[rev-vdW-DF2] MoO2Cl2* + Zn* → MoO2Cl* + ZnCl* step on the (110) surface of Mo (remark: this method puts whole depositions too far uphill): reaction energy for separately adsorbed reactants and products = 0.26 eV
[rev-vdW-DF2] the reaction Ir(EtCp)(cod)* → Ir(EtCp)* + cod* on Ir(111), cod: 1,5-cyclooctadiene (remark: this method puts whole depositions too far uphill): reaction energy for separately adsorbed reactants and products = -2.14 eV
[rev-vdW-DF2] decomposition of chemisorbed or physisorbed AlH(CH3)2F to surface-bound Al(CH3)2F and H on Al/Ir-terminated IrAl(110) (remark: this method puts whole depositions too far uphill; a bond is so stretched that an adsorbate may be little more than its pieces): reaction energy for separately adsorbed reactants and products = -0.07 eV
[optB88-vdW//rev-vdW-DF2] loss of one F atom from adsorbed POF3 to the Rh(111) surface, leaving PF2O* and F* (remark: not checked against measurements): reaction energy for separately adsorbed reactants and products = -0.60 eV
[optB88-vdW//r²SCAN+rVV10] clean (0001) facet of Ru, reaction TaCl5 → TaCl4* + Cl* at a full inhibitor layer of aniline (bound by aniline → C6H6N* + ½ H2; 1.9 per nm²), 1.57 nm² supercell (remark: not checked against measurements; the inhibitors move aside, over an unknown barrier): adsorbed-product state energy with respect to the isolated reactants = -2.74 eV
[r²SCAN+rVV10//rev-vdW-DF2] adsorbed MoI4 + adsorbed Si → adsorbed MoI3 + adsorbed SiI on Si-terminated tetragonal MoSi2(112) (remark: this method puts whole depositions too far uphill; the surface itself rearranges): reaction energy for separately adsorbed reactants and products = -1.42 eV
[rev-vdW-DF2] TiI* dissociation to Ti* and I* on γ-TiAl(110) with Al termination (remark: this method puts whole depositions too far uphill): reaction energy for separately adsorbed reactants and products = 0.83 eV
[optB88-vdW//rev-vdW-DF2] surface reaction MoCl5* + SiH3* ⟶ MoCl4* + SiH3Cl* on the Si-terminated Mo3Si(110) slab (remark: this method puts whole depositions too far uphill): reaction energy for separately adsorbed reactants and products = -0.58 eV
[optB88-vdW//r²SCAN+rVV10] clean (110) facet of W, reaction Mo(NtBu)2(NMe2)2 → Mo(NtBu)2(NMe2)* + NMe2* (Mo(NtBu)2(NMe2)2 = bis(tert-butylimido)bis(dimethylamido)molybdenum) at a full inhibitor layer of acetylacetone (enol) (bound by Hacac → C5H7O2* + ½ H2; 2.7 per nm²), less one molecule per cell,, 1.48 nm² supercell (remark: not checked against measurements; a product has no bond to the surface, and might desorb): adsorbed-product state energy with respect to the isolated reactants = -0.48 eV
[optB88-vdW//rev-vdW-DF2] scission of surface-bound CH3C into surface-bound CH3 and a carbon adatom on the Al/Sc termination of Al3Sc(111) (remark: not checked against measurements; an adsorbed atom has sunk below the surface): reaction energy for separately adsorbed reactants and products = -0.40 eV
[rev-vdW-DF2//r²SCAN+rVV10] clean TiN(100) surface, reaction [C6H6N]* + MoO2Cl2 → Cl* + [C6H6N]MoO2Cl at a full inhibitor layer of aniline (bound by aniline → C6H6N* + ½ H2; 4.5 per nm²), 1.78 nm² supercell (remark: not checked against measurements; in the adsorbed product the ligand only bridges to the surface): adsorbed-product state energy with respect to the isolated reactants = -1.17 eV
[rev-vdW-DF2] surface reaction Ta(NH2)I2(ads) + H(ads) → Ta(NH2)I(ads) + HI(ads) on N-terminated ε-TaN(10-11) (remark: this method puts whole depositions too far uphill): reaction energy for separately adsorbed reactants and products = 1.98 eV
[r²SCAN+rVV10] methylated amorphous SiO2 (a model of SiOCH), with 2.8 Si-CH3 and 1.4 OH per nm², reaction O-[C3H9Si]* + Ta(NMe2)5 → O-Ta(NMe2)4* + [C3H9Si]NMe2 (Ta(NMe2)5 = pentakis(dimethylamido)tantalum) at a full inhibitor layer of (dimethylamino)trimethylsilane (bound by SiMe3(NMe2) + H* → SiC3H9* + C2H7N; 0.7 per nm²), 1.45 nm² cell (remark: not checked against measurements; one patch of a glass that a learned potential made; the separated products may be too high; the slab may have a lower form): ΔEr for non-interacting reactants going to non-interacting products = -0.42 eV
[rev-vdW-DF2] *CH3CH(CH2)CH3 → *CH3C(CH2)CH3 + *H on RuAl(100) (Al-terminated) (remark: not checked against measurements): reaction energy for separately adsorbed reactants and products = 0.45 eV
[r²SCAN+rVV10//rev-vdW-DF2] reaction TiCl4* + Si* → TiCl3* + SiCl* on Si/Ti-terminated C54-TiSi2(131) (axes a < b < c) (remark: this method puts whole depositions too far uphill): reaction energy for separately adsorbed reactants and products = -0.09 eV
[r²SCAN+rVV10//rev-vdW-DF2] reaction CoO(iPr-amd)* → CoO* + iPr-amd* on Co(0001), iPr-amd: N,N'-diisopropylacetamidinate (remark: this method puts whole depositions too far uphill): reaction energy for separately adsorbed reactants and products = 0.65 eV
[r²SCAN+rVV10] H-terminated Si(001)-(2×1) under −1.5% in-plane strain, reaction H* + H* → H2(g) (recombinative desorption) at neighbouring atoms of two dimers in one row (Si-H and Si-H), 2.29 nm² surface cell (remark: not checked against measurements): energy of reaction to the separated products = 2.33 eV, reaction energy ΔE before by-product desorption, products adsorbed = 2.29 eV, desorption energy of the gaseous product = 0.04 eV
[optB88-vdW//r²SCAN+rVV10] clean (111) facet of Cu, reaction [CHO2]* + HfCp(NMe2)3 → NMe2* + [CHO2]Hf(C5H5)(NMe2)2* (HfCp(NMe2)3 = (cyclopentadienyl)tris(dimethylamido)hafnium) at a full inhibitor layer of HCOOH (bound by HCOOH → CHO2* + ½ H2; 6.7 per nm²), less one molecule per cell,, 1.48 nm² supercell (remark: not checked against measurements): adsorbed-product state energy with respect to the isolated reactants = -1.47 eV
[r²SCAN+rVV10] amorphous HfO2 at zero adsorbate coverage, ligand transfer O* + NbCl5 → O-NbCl4* + Cl*, which hands Cl to a top Hf atom (originally bonded to 5 O), 1.19 nm² surface cell (remark: not checked against measurements; one patch of a glass that a learned potential made; the ligand ends on another atom): minimum ΔE_rxn over the sites sampled (separated reactants → product) = -3.88 eV
[RPBE//rev-vdW-DF2] surface reaction SiH2I2(ads) → SiHI2(ads) + H(ads) on Ni/Si-terminated NiSi(111) with 2.6 Si adatoms per nm², surface cell area 1.16 nm² (remark: not checked against measurements): reaction energy for separately adsorbed reactants and products = -0.88 eV
[optB88-vdW//rev-vdW-DF2] surface reaction Ta(CH3)3Cl* + AlH3Cl* ⟶ TaH(CH3)3Cl* + AlH2Cl* on the Al-terminated Al3Ta(110) slab (remark: this method puts whole depositions too far uphill): reaction energy for separately adsorbed reactants and products = -0.12 eV